crystal, symmetry, system, method, remark, result
low-density amorphous InGaZnO4 (5.53 g/cm³), -, "O atom (bonded to 3 Ga; 2.76 Å from the defect) at an O vacancy holding one H (charge -1; as H on metal; the missing O was bonded to 1 In, 1 Ga and 2 Zn; nearest metals Zn at 1.9 Å, Ga at 1.9 Å, In at 2.3 Å, Zn at 2.4 Å and Ga at 3.5 Å)", HSE06 on r²SCAN geometries, "such values missed their lab check; a learned potential made the glass; it may ionize in a larger cell; metals trap two of the electrons, and in HSE06 such forms are almost never as stable as charge +1", ¹⁷O quadrupolar coupling constant C_Q 5.62 MHz
lithium adatom on free-standing single-layer 1T-SnS2, -, -, DFT-HSE06, depends on the cell's size; not checked against measurements, "E_f(q = 0), μ_Li = μ(bcc Li) -1.01 eV"
PdMg3, P63/mmc, DFT-r2SCAN optimised crystal structure, DFT-PBEsol, -, "ρ₀λ product along a (constant mean free path approximation) 10.1 ×10⁻¹⁶ Ω m²; resistivity–mean free path product for transport along c, constant-λ approximation 9.03 ×10⁻¹⁶ Ω m²; ρ_0λ from the directionally averaged conductivity in the constant-mean-free-path approximation 9.71 ×10⁻¹⁶ Ω m²"
N dangling bond (backed by two Si) near the interface of SiO2 on Si3N4 (model 2), -, 5.1 Å from interface 1 on the amorphous Si3N4 side, HISS, one site in one model; shallow levels aren't counted, thermodynamically stable charge state with E_F at the valence band maximum of amorphous Si3N4 1 e; equilibrium charge state at E_F = E_C in a-Si3N4 -1 e
an adlayer of CHC on Ru(10-15), -, 1.35 nm² cell, rev-vdW-DF2, at best metastable in rev-vdW-DF2, "E_f per adsorbate at 10.3 nm⁻² (average, referenced to CH4(g) and H2(g)) 2.36 eV"
"freestanding (111)-oriented HfO2 thin film 5 cation layers thick, cut from the ferroelectric orthorhombic Pca2_1 phase", -, "spontaneous polarization along c, positive termination takes up 2 OH⁻ and negative termination 2 H⁺, both per 45 Å²", r²SCAN+rVV10, not checked against measurements; sensitive to the arrangement of H; the k-mesh can miss a band edge, "χ (bulk CBM, P⁺ surface) 0.65 eV; χ (bulk CBM, P⁻ surface) 0.58 eV"
α-cristobalite SiO2(101) with 4.9 single silanols per nm², -, "Si atom (in Cl5Si2; bonded to 2 Cl and Si, and to O of the surface) of the adsorbed product of the step O-H* + Si2Cl6 → O-Si(SiCl3)Cl2* + HCl (SiCl3 = trichlorosilyl), coverage 0.61 per nm²", PBEsol ΔSCF on r²SCAN+rVV10 geometries, not checked against measurements; the product may have lower forms, ΔBE(Si 2p3/2) vs. Si bonded to 3 Cl and Si in Si2Cl6(g) -0.56 eV
w-AlN:Sc with Sc at 33.3% of cation sites, -, "(0001) thin film under -1% biaxial strain, one quasirandom Al32Sc16N48 supercell", HSE06 on r²SCAN+rVV10 geometries, this method missed its lab check, theoretical electronic band gap (counting any defect levels) 4.8 eV
adsorbed CH3Cl on ε-TaN(10-11) (N termination), -, -, rev-vdW-DF2, this method missed its lab check, "adsorption energy, with more negative values meaning stronger binding -1.12 eV; formation energy referenced to gas-phase CH4, HCl and H2 -0.28 eV"
a-In–Ga–Zn–O with cation ratio In:Ga:Zn = 5:1:3, -, "O atom (bonded to 4 In; 3.82 Å from the defect) at interstitial H (charge -1; as a hydroxyl; nearest metals Zn at 2.3 Å, Zn at 2.6 Å, Zn at 2.6 Å, In at 2.7 Å and Ga at 3.0 Å)", HSE06 on r²SCAN geometries, "such values missed their lab check; a learned potential made the glass; it may ionize in a larger cell; metals trap two of the electrons, and in HSE06 such forms are almost never as stable as charge +1", ¹⁷O quadrupolar coupling constant C_Q -2.27 MHz
hydroxylated m-ZrO2(-111) with 4.5 bridging OH/nm², -, "reaction O-[C3H9Si]* + Zr(NMe2)4 → O-Zr(NMe2)3* + [C3H9Si]NMe2 (Zr(NMe2)4 = tetrakis(dimethylamido)zirconium) at a full inhibitor layer of (dimethylamino)trimethylsilane (bound by SiMe3(NMe2) + H* → SiC3H9* + C2H7N; 3.0 per nm²), lateral cell area: 1.33 nm²", r²SCAN+rVV10, "not checked against measurements; a higher saddle may lie on the way; from a constrained structure, not a true saddle", E_TS − E(separated reactants) 2.81 eV; transition-state energy relative to the adsorbed state 3.52 eV
Ir(111) surface with a 1/4 ML (2×2) oxygen overlayer in fcc hollow sites, -, "surface O atom (bonded to 3 Ir, and to Ga of the adsorbate; level with the adsorbate-free surface's top heavy atom) beside intact adsorbed GaEt3, coverage 0.98 × 10¹⁴ cm⁻²", r²SCAN+rVV10, "at best metastable, as a reacted form is lower", internuclear distance of the oxygen-iridium bond 2.07 Å; oxygen–gallium bond distance to the adsorbate 2.05 Å
"Ta/N co-substituted polar orthorhombic HfO2, Ta at 12.5% of the cation sublattice and N at 6.25% of the anion sublattice", -, "fully relaxed, single Hf28Ta4O60N4 SQS", DFT-HSE06, not checked against measurements, lattice parameter a 5.233 Å; lattice constant b 5.014 Å; c-axis lattice parameter 5.053 Å
CoSi, P213, Pd substituting for Co (Pd_Co), r²SCAN + defect scattering theory, "not checked against measurements; only the initial slope, as a whole at.% may add far less; may not be converged with the cell's size", residual resistivity per atomic percent in the dilute limit 63.4 μΩ cm per at.%
amorphous In-Ga-Zn oxide (In:Ga:Zn = 2:1:2), -, hydroxyl's H at an O vacancy holding two H (charge +2), HSE06 on r²SCAN geometries, "such values missed their lab check, which had only other elements; a learned potential made the glass; some sites aren't minima in HSE06", mean magnitude of the ²H quadrupolar coupling constant C_Q over 4 sites 0.197 MHz; lower end of the range of ²H C_Q magnitudes at 4 sites 0.153 MHz; largest ²H NMR quadrupolar coupling magnitude C_Q in a set of 4 sites 0.236 MHz; 1σ scatter of absolute ²H C_Q values over 4 sites 0.037 MHz
"AlMe2Cl adsorbed on bare Si(100), with buckled dimers (p(2×2))", -, "not dissociated, surface concentration 0.85E14 cm-2", CCSD(T)-corrected RPA+rSE//r²SCAN+rVV10, "not checked against measurements; partly dissociated, with a bond stretched by over 18%; counts from the monomer, though the vapour can be largely dimers; at best metastable, as a reacted form is lower in r2SCAN+rVV10", E_ad (negative values indicate attraction to the surface) -1.96 eV
Zn(CH3)2 + HCOOH → Zn(HCOO)(CH3) + CH4 (gas-phase protonolysis), -, -, CCSD(T)//ωB97X-D3(BJ), "the same calculation in ωB97M-V missed its lab check on activation energies; its basis overbinds saddles with such heavy atoms, so the barrier is probably too low", "Δ‡H at 298 K (singlet PES, referenced to separated reactants) 2.8 kJ mol⁻¹"
reaction [Pd(H2O)4]²⁺ + C2H3O2⁻ ⇌ [Pd(C2H3O2)(H2O)3]⁺ + H2O in aqueous solution, -, "ligand, in any protonation state: acetate", ωB97M-V/C-PCM//B3LYP-D4 with no outer waters, the same calculation in ωB97M-V/SMD missed its lab check, binding constant expressed as log10 K at 25 °C 22.9
w-ZnO:Be with Be at 33.3% of cation sites, -, "cell relaxed to zero stress, single Zn32Be16O48 SQS, lowest-energy polarization inversion path found with no imposed uniformity, 48 f.u.", HSE06 on r²SCAN+rVV10 geometries, -, theoretical electronic band gap (at the transition state) 3.6 eV
monoclinic Ga2O3, -, "Be substituting for Ga (Be_Ga), charge -1, on the Ga site with 4 O at 1.84 to 1.87 Å, atom: Ga with 4 O at 1.83 to 1.87 Å, 2.9 Å from the defect", DFT-r2SCAN, -, ground-state Bader charge of Ga 1.91 e; Bader charge difference Δq of Ga (defective minus pristine crystal) 0.00 e
gas-phase dissociation Si(vinyl)Cl3⁻ → SiCl3⁻ + C2H3, -, -, ωB97M-V//ωB97X-D3(BJ), not checked against measurements, dissociation energy D_0 1.64 eV
α-Al2O3, -, "Cd substituting for Al (Cd_Al), charge state -1, free-carrier scattering neglected, defect concentration 1 × 10²⁰ cm⁻³", r²SCAN + T-matrix and Boltzmann transport, this method missed its lab check on dopants that give free carriers; the defect's scattering is probably a little low; may not be converged in the phonon mesh, lattice thermal conductivity perpendicular to the c axis at 300 K 27.6 W m-1 K-1; lattice thermal conductivity along the c axis at 300 K 28.7 W m-1 K-1
oxygen vacancy in a stack of a-HfO2 between two TaN(001) electrodes, -, "mixed Hf/Ta site (3 Hf, 1 Ta), 2.1 Å from the electrode's outermost plane at interface 1, 8.0×10¹³ cm⁻²", DFT-HSE06, one site in one model; only its sign was checked against measurements, shift of the metal/oxide barrier for electrons (positive toward higher effective work function) 0.07 eV
initially unpassivated NiAl(110) with nitrogen adsorbed to an areal density of 8.7 atoms/nm², -, "reaction 1/2 N2(g) → N(surface), lateral cell area of 0.92 nm²", RPBE//r²SCAN+rVV10, "r2SCAN+rVV10 missed its lab check; a rebuilt layer, which a real surface needn't reach; r2SCAN+rVV10's magnetism here may be an artefact; this coverage is unstable against its neighbours, or a lower structure was missed", "avg. reaction energy, zero to current coverage 0.16 eV; ΔE_r averaged over the coverage interval starting at 4.3 nm⁻² and ending at this coverage 0.06 eV"
conversion of adsorbed H2O and adsorbed chlorine into adsorbed HCl and adsorbed OH on Co(0001), -, -, RPBE//rev-vdW-DF2, -, barrier height from the separately adsorbed reactants 1.19 eV
(110) surface of tetragonal (P42/nmc) Hf0.5Zr0.5O2, -, "indexed on the primitive cell, with water at a chemical potential of -1.0 eV from a free molecule's energy at 0 K, lowest termination found", r²SCAN+rVV10, this method missed its lab check, surface energy 0.98 J/m²
appearance of I⁺ from gaseous ScI2 under electron impact (co-products: ScI + 2 e⁻), -, -, CCSD(T)//ωB97X-D3(BJ), "not checked against measurements; includes a large, rough spin-orbit shift; a ground state's spin is unsure", thermochemical threshold at 0 K 13.90 eV
single Mo adatom on the Mo_0.75Ag_0.25 surface alloy on Mo(110) (alloyed in the top layer only), -, -, r²SCAN+rVV10, the added element's arrangement is assumed, energy change on swapping places with a surface atom -1.949 eV
amorphous ternary oxide containing gallium and zinc in a mole ratio of 1 to 1, -, "Ga atom (neighbours O at 1.84, 1.84, 1.85 and 1.91 Å; nearest metal Ga at 3.12 Å; 4.7 Å from the defect) at an O vacancy (charge +1; the missing O was bonded to 2 Ga and 1 Zn; nearest metals Ga at 1.6 Å, Zn at 2.6 Å, Ga at 2.7 Å, Ga at 3.1 Å and Zn at 3.2 Å)", LAK on r²SCAN geometries, a learned potential made the glass; this form is never the stable one in HSE06, s contribution to the local spin moment in the PAW sphere 0.001 electrons; p contribution to the atom's net spin in its projector augmented-wave (PAW) sphere 0.001 electrons; net spin of d character in the atom's projector augmented-wave sphere 0.001 electrons
Mo3Si, Pm-3n, "neutral vacant Si site (Va_Si), μ_Si taken from the elemental phase", RPBE on rescaled r²SCAN geometries, not checked against measurements, energy of formation 3.5 eV
interstitial H in a non-crystalline In-Ga-Zn mixed oxide (In:Ga:Zn = 1:3:6 by moles of metal), -, "154-atom supercell, sample 1", DD-PBE0 + transition-state theory with r²SCAN prefactors, "a learned potential made the glass; the activation energy is too high, to judge by measurements", "E_a(D) of the defect (q = +1, 100–400 °C) 1.22 eV; log10 of the frequency factor D_0 for diffusion in cm²/s, charge +1, 100–400 °C -1.4"
gaseous Si(nPr), -, name: propylsilicon, binary-encounter-Bethe (BEB) theory on Hartree-Fock orbitals with an ωB97M-V threshold, not checked against measurements, total electron ionization cross section at 50 eV 12.0 Å²; total electron ionization cross section at 70 eV 12.3 Å²; total electron ionization cross section at 100 eV 11.6 Å²; total electron ionization cross section at 200 eV 8.77 Å²; total electron ionization cross section at 500 eV 4.98 Å²; total electron ionization cross section at 1000 eV 2.98 Å²